{"formula": "Na2CaSiSe4", "sg": "I-42m, no. 121", "xc": "PBEsol", "electron effective mass m* [m_0]": 0.23}
{"formula": "Lu4CO3", "sg": "Cmmm, no. 65", "case": "-1.5% (001) biaxial strain", "xc": "PBEsol", "average volume per atom [Å³/atom]": 12.8}